Simulation summary

[PBEsol ΔSCF on r2SCAN+rVV10 geometries] bare Ta(110), surface Ta atom (bonded to 2 H and 10 Ta; level with the adsorbate-free surface's top heavy atom; one of 2 alike) beside reacted GeH4 (split into GeH (on Ta) and 3 × H (on Ta)), coverage 0.81 per nm² (remark: its lab check passed, but had no case like this; other products may be lower): Ta 4f7/2 binding energy (referenced to the Fermi level, calibrated to one measured line) = 22.02 eV, Ta 4f7/2 relative binding energy (substrate line set to zero) = 0.45 eV